Ce-doped anatase TiO2 (4 Ce replacing Ti per 8 f.u.) (P21, one SQS, σij = 0, ideal anatase frame with a ≤ b) was studied in LDA (remark: the same calculation in PBEsol on the r2SCAN+rVV10 structure missed its lab check; the anatase cell is probably only metastable; the anatase cell is partly reconstructed; one mode may be slightly unstable), where its a-axis high-frequency permittivity ε∞ equals 6.72, its ε∞ along b equals 6.72 and its ε∞ (E ∥ c) equals 6.91.
Sn-substituted rutile TiO2 (1 Sn_Ti per 8-f.u. cell) ((110) film at +2% biaxial strain, space group Cm, the ideal rutile cell's axes a ≤ b) was studied in PBEsol on r²SCAN+rVV10 geometries (remark: this method missed its lab check), where its a-axis high-frequency permittivity ε∞ equals 6.47, its ε∞ along b equals 6.47 and its ε∞ (E ∥ c) equals 7.77.
Within PBEsol on r²SCAN+rVV10 geometries, rutile TiO2 ((100) film clamped to the lattice of WO2, space group C2, the ideal rutile cell's axes) (remark: this method missed its lab check; one mode may be slightly unstable) is found to have an a-axis high-frequency permittivity ε∞ of 6.47, an ε∞ along b of 6.90 and an ε∞ (E ∥ c) of 8.59.
perovskite KNbO3 ((001) film at -1% biaxial strain, space group P4mm, pseudocubic axes a ≤ b) was studied in LDA (remark: the same calculation in PBEsol on the r2SCAN+rVV10 structure missed its lab check; functionals give different space groups), where its a-axis high-frequency permittivity ε∞ equals 6.12, its ε∞ along b equals 6.12 and its ε∞ (E ∥ c) equals 5.29.